DFT results

At the r2SCAN level, LiNbIrAl (space group P4<sub>2</sub>22) shows a density of electronic states g(E) within roughly 0.4 eV on either side of the Fermi level of 0.451 states/eV per atom and an E − E(F-43m ordering) of 400.5 meV per atom. According to r2SCAN, Ti<sub>3</sub>Pd<sub>13</sub> (space group P-6m2) (at the lattice parameters of Ti<sub>3</sub>Ni<sub>13</sub>) has a density of electronic states g(E) within roughly 0.4 eV on either side of the Fermi level of 0.585 states/eV per atom. According to OFR2, NbMo<sub>2</sub>O<sub>6</sub> (space group P4<sub>2</sub>/mnm) has a density of electronic states g(E) within roughly 0.4 eV on either side of the Fermi level of 0.359 states/eV per atom. According to r2SCAN, La<sub>6</sub>SbBi<sub>5</sub> (space group C2/m) (-0.75% uniaxial strain parallel to [100]) has a density of electronic states g(E) within roughly 0.4 eV on either side of the Fermi level of 0.121 states/eV per atom, an E(ε) − E(0) of 0.439 meV per atom and a tension-positive uniaxial stress of -0.487 GPa.